Within r2SCAN+rVV10, the Pnma IrSi(101)/Pm-3m Ni3Si(111) interface is found to have a work of separation per unit area of 3.85 J m⁻², a shortest interfacial contact distance of 2.14 Å and a ΔΦ (IrSi relative to Ni3Si) of -0.0862 eV.

Ia-3 Mg3P2(110) on F-43m ZnSe(110) was studied in r2SCAN+rVV10, where its work of separation per unit area equals 0.612 J m⁻², its shortest interfacial contact distance equals 2.32 Å and its interface dipole (ID) equals -0.592 eV.

I41md NbP(103) on C2/m In2Si2O7(110) was studied in r2SCAN+rVV10 (remark: this method failed a lab check: work of separation), where its work of separation per unit area equals 1.42 J m⁻².

the Pm-3m TiIr3(110)/Pm-3m YbIn(110) interface was studied in r2SCAN+rVV10, where its work of separation per unit area equals 4.03 J m⁻², its shortest interfacial contact distance equals 2.71 Å and its ΔΦ (TiIr3 relative to YbIn) equals 1.11 eV.

the R-3m Ti5Al2C3(0001)/Pnma Pd3B(001) interface was studied in r2SCAN+rVV10, where its work of separation per unit area equals 4.35 J m⁻², its shortest interfacial contact distance equals 2.34 Å and its ΔΦ (Ti5Al2C3 relative to Pd3B) equals -0.239 eV.

the Pm-3m ScPt3(111)/Fm-3m Xe(111) interface was studied in r2SCAN+rVV10 (remark: this method failed a lab check: work of separation), where its work of separation per unit area equals 0.293 J m⁻².

Fm-3m Xe(100) on Fd-3m Lu2Ti2O7(100) was studied in r2SCAN+rVV10, where its work of separation per unit area equals 0.211 J m⁻², its shortest interfacial contact distance equals 3.31 Å and its interface dipole (ID) equals -0.492 eV.

Within r2SCAN+rVV10, the Cmcm YGe(001)/Cmcm InPO4(011) interface (remark: this method failed a lab check: work of separation) is found to have a work of separation per unit area of 1.79 J m⁻².

the Fm-3m HfC(100)/P6_222 NbSi2(10-10) interface was studied in r2SCAN+rVV10, where its work of separation per unit area equals 2.59 J m⁻², its shortest interfacial contact distance equals 1.94 Å and its ΔΦ (HfC relative to NbSi2) equals 0.505 eV.

the P6_3/mmc BN(0001)/P6_3/mmc InGaO3(0001) interface was studied in r2SCAN+rVV10, where its work of separation per unit area equals 0.208 J m⁻², its shortest interfacial contact distance equals 2.80 Å and its interface dipole (ID) equals 1.39 eV.

Within r2SCAN+rVV10, the Fm-3m NiSi2(111)/P6_3/m Sr3GaN3(0001) interface (remark: this method failed a lab check: work of separation) is found to have a work of separation per unit area of 2.02 J m⁻².

Within r2SCAN+rVV10, the P-3m1 HfS2(0001)/I4/mmm Na4OI2(001) interface is found to have a work of separation per unit area of 0.202 J m⁻², a shortest interfacial contact distance of 3.66 Å and an interface dipole (ID) of 0.606 eV.

Within r2SCAN+rVV10, the R-3c Ga2O3(0001)/P-3m1 SrMg2As2(0001) interface is found to have a work of separation per unit area of 1.76 J m⁻², a shortest interfacial contact distance of 2.00 Å and an interface dipole (ID) of 0.297 eV.

Within r2SCAN+rVV10, Fm-3m Pt(111) on P6/mmm HfB2(0001) is found to have a work of separation per unit area of 6.41 J m⁻², a shortest interfacial contact distance of 2.57 Å and a ΔΦ (Pt relative to HfB2) of 1.04 eV.

the P3_121 BaZnO2(10-12)/P-4m2 AlGaAs2(100) [zincblende (110)] interface, fit 2 was studied in r2SCAN+rVV10, where its work of separation per unit area equals 2.12 J m⁻², its shortest interfacial contact distance equals 1.73 Å and its interface dipole (ID) equals -1.73 eV.

the Fm-3m Al(111)/P4/mmm NbRu(101) interface was studied in r2SCAN+rVV10, where its work of separation per unit area equals 3.79 J m⁻², its shortest interfacial contact distance equals 2.44 Å and its ΔΦ (Al relative to NbRu) equals -0.389 eV.

Within r2SCAN+rVV10, the Immm LiC(011)/I4/mcm Ba3SiO5(001) interface is found to have a work of separation per unit area of 0.531 J m⁻², a shortest interfacial contact distance of 1.81 Å and an interface dipole (ID) of 0.845 eV.

Within r2SCAN+rVV10, the I4/mmm CaO2(001)/Fm-3m CaO(100) interface is found to have a work of separation per unit area of 1.19 J m⁻², a shortest interfacial contact distance of 2.26 Å and an interface dipole (ID) of 1.47 eV.

Within r2SCAN+rVV10, Ag(111) deposited on Al-terminated Nb2AlC(0001) is found to have an interface separation energy of 2.60 J m⁻², a Wad (capped at 2γ_metal) of 2.48 J m⁻², an angle of contact of 0 degrees and a vertical distance across the interface of 2.28 Å.

Within r2SCAN+rVV10, Fm-3m LiF(100) on I4mm BaSrTi2O6(110) [perovskite (100)] is found to have a work of separation per unit area of 1.34 J m⁻², a shortest interfacial contact distance of 2.10 Å and an interface dipole (ID) of -0.650 eV.

the Pm-3m NiAl(110)/R3m BaTiO3(11-20) interface, fit 2 was studied in r2SCAN+rVV10 (remark: this method failed a lab check: work of separation), where its work of separation per unit area equals 1.23 J m⁻².

the P6_3/mmc Ti(10-10)/Pnma Co2Si(001) interface was studied in r2SCAN+rVV10, where its work of separation per unit area equals 5.00 J m⁻², its shortest interfacial contact distance equals 2.25 Å and its ΔΦ (Ti relative to Co2Si) equals -0.721 eV.

the P-3m1 SiTe2(01-11)/R-3m LaCuO2(01-12) interface was studied in r2SCAN+rVV10 (remark: this method failed a lab check: work of separation), where its work of separation per unit area equals 0.546 J m⁻².

Within r2SCAN+rVV10, the Fm-3m NaCl(100)/Fm-3m AgCl(100) interface is found to have a work of separation per unit area of 0.631 J m⁻², a shortest interfacial contact distance of 2.77 Å and an interface dipole (ID) of -0.618 eV.